MgPt (space group P4/mmm, No. 123); DFT-r2SCAN; ρ$_{calc}$ 11.79 g/cm³; atomization energy per atom 4.61 eV per atom; DOS(E$_F$) 0.20 per eV per atom
LaCoH$_6$ (space group R$\bar{3}$m, No. 166); DFT-r2SCAN; volume 8 Å³ per atom